According to PBEsol, Co2 Si2 Ta1 (space group I4/mmm) (remark: doubtful: the average over energy may be far from the value at the Fermi level itself, and can even change the other way) has a density of electronic states g(E) within roughly 0.2 eV on either side of the Fermi level of 0.473 states/eV per atom.

At the r2SCAN level, As2 Ba1 O6 Sr1 (space group Cm) shows an absorption edge at α = 10 μm⁻¹ of 2.477 eV, a spectral reflectance at 589 nm of 18.04 %, an optical constant n at 589 nm of 2.476, a 589 nm extinction coefficient of 0.009, an optical constant n at 193 nm of 2.138 and a 193 nm extinction coefficient of 0.410.

At the LDA level, In1 S2 Sb1 (space group C2/m) (fixed InSbSe2 cell) (remark: doubtful: the gap is so narrow that the bands may be crossed or inverted) shows a computed direct band gap of 0.360 eV.

At the r²SCAN+rVV10 level, C4 Ge3 Si1 (space group P-6m2) shows a volume of 15.1 Å^3/atom.

At the PBEsol+SOC level, LaCoO3 (space group Imma) shows a net spin moment of 0.21 μB/atom. When LaCoO3 (phase not stated) is measured, the saturation moment per atom is 0.14 μB (epitaxial film under tensile strain).

According to HSE06, Al1 In2 N4 Sc1 (space group I4/mmm) has a computed direct band gap of 2.707 eV.

According to r2SCAN, Al4 C6 Zr3 (space group R-3m) has a cell length a of 3.339 Å, a unit cell dimension c of 49.16 Å, a ρ of 4.760 g/cm³ and a mean NN distance of 2.129 Å.

According to PET-MAD-S 1.6 (machine-learned potential), Ga1 Ge1 In2 Zn2 (space group P1) (remark: doubtful) has an enthalpy of formation of 0.10 eV atom⁻¹.

At the MACE-MPA-0 (machine-learned potential) level, Co2 Ni1 Zr2 (space group Immm) (biaxially strained by +1.6% in the (001) plane) shows a volume of 15.5 Å^3/atom.

According to PET-OMat-S (machine-learned potential), V3Fe (space group Pm-3n) has a B0 of 217 GPa.

At the PET-MAD-S 1.6 (machine-learned potential) level, Al1 As3 Ga4 Sb2 (space group Imm2) shows a G_VRH of 35.85 GPa, a polycrystalline Young's modulus (Hill) of 89.27 GPa, a Voigt-Reuss-Hill Poisson ratio ν_VRH of 0.245, an empirical Vickers hardness estimate of 5.413 GPa, a polycrystalline P-wave velocity of 4.565 km s⁻¹ and a shear sound speed (polycrystalline) of 2.652 km s⁻¹.

According to PBEsol+SOC, Cs1 Ir1 S2 (space group R3m) has a computed bandgap of 1.18 eV.